Simulation summary

Calculations on trigonal boron monoselenide (P3̄m1) with DFT (LDA) yield an electron band mass of 0.33 m₀.